DFT results

| Formula | Space group | System | Functional | Result |
|---|---|---|---|---|
| K2Nb2O5F | P4/mmm | - | r2SCAN meta-GGA | mean atomic volume 13.1 A^3/atom |
| Pd₂CuNaO₄ | P4₂/mmc | double counting: following, kelvin: 600 | PBEsol+DMFT at 600 K, paramagnetic | DMFT gap in the paramagnetic phase 0.0 eV; DMFT mass enhancement 2.0; γ_DMFT per f.u. 7.8 mJ/(mol K²); largest long-time local moment (z component, paramagnetic DMFT) 0.3 μ_B; largest equal-time local moment along one axis in DMFT 1.03 μ_B |